Simulation summary

Calculations on the (010) surface of Al₅Ni₂Co₂Ru (space group Amm2) (slab thickness = 6.0 Å) with hybrid DFT (HSE06) (remark: doubtful: it includes the strain energy of another functional's geometry) yield a surface energy σ of 2.04 J m-2.